Computed values

crystal  space group  system  functional  result
InGaAlP3  Imm2  -  PBEsol  crystal density 3.852 g/cm3; average nearest-neighbour interatomic distance 2.397 Å; a 3.948 Å; cell parameter along the b axis 3.956 Å; unit-cell edge length c 16.81 Å; average distance from the P site to its 4 nearest neighbors 2.424 Å
MgLu2Al  Fm-3m  -  PBEsol  crystal density 7.424 g/cm3; average nearest-neighbour interatomic distance 3.077 Å; a 7.107 Å; average distance from the Lu site to its 8 nearest neighbors 3.077 Å
Cd4HgSe5  P3m1  P3m1 order with 10% unlike pairs  r²SCAN  crystal density 5.966 g/cm3; average nearest-neighbour interatomic distance 2.662 Å; a 4.351 Å; unit-cell edge length c 35.48 Å
trigonal Pb3Ge13  P3m1  -  PBE  crystal density 5.958 g/cm3; average nearest-neighbour interatomic distance 2.551 Å; a 4.228 Å; unit-cell edge length c 28.18 Å; average distance from the Pb site to its 4 nearest neighbors 2.714 Å
monoclinic SnPbSSe  C2  -  PBEsol  crystal density 6.965 g/cm3; average nearest-neighbour interatomic distance 2.879 Å; a 14.51 Å; cell parameter along the b axis 8.393 Å; unit-cell edge length c 8.381 Å; conventional unit cell angle β 125.2 °
tetragonal Nb2Se5  I4/mmm  -  LDA  crystal density 3.591 g/cm3; average nearest-neighbour interatomic distance 2.417 Å; a 6.719 Å; unit-cell edge length c 11.90 Å; average distance from the Se site to its 2 nearest neighbors 2.435 Å
TiReTe4  P-6m2  -  rev-vdW-DF2  crystal density 7.842 g/cm3; average nearest-neighbour interatomic distance 2.744 Å; a 3.680 Å; unit-cell edge length c 13.44 Å; average distance from the Te site to its 3 nearest neighbors 2.744 Å
orthorhombic Zr2PbBaO6  Pmm2  -  r²SCAN  crystal density 6.995 g/cm3; average nearest-neighbour interatomic distance 2.188 Å; a 4.187 Å; cell parameter along the b axis 8.367 Å; unit-cell edge length c 4.221 Å; average distance from the Ba site to its 4 nearest neighbors 2.891 Å